formula  symmetry  functional  minimum vertical QP gap in eigenvalue-only self-consistent GW with fixed W (evGW0) [eV]
Be2Ge2Sb3P  C2  evGW0 from r²SCAN  1.10
CaSnGeO5  P-1  evGW0 from r²SCAN  5.63
SrCa5O6  C2/m  evGW0 from r²SCAN  6.97
BiScO4  P2/c  evGW0 from r²SCAN  2.96